First-principles data

With ωB97M-V/SMD//B3LYP-D4 with no outer waters, we obtain for [Fe(C2H4NO2)3] in aqueous solution (distorted octahedral, sextet, ligand bound by 3 amine N and 3 carboxyl O; ligand, in any protonation state: glycinate) a lowest Wiberg bond index (WBI) among the Fe–carboxyl O bonds of 0.30, a highest Wiberg bond index for coordination of the ligand's carboxyl oxygen to iron of 0.32, a lowest Wiberg bond order from Fe to the ligand's amine N of 0.24 and a largest Fe–N(amine) Wiberg bond index of the ligand of 0.25.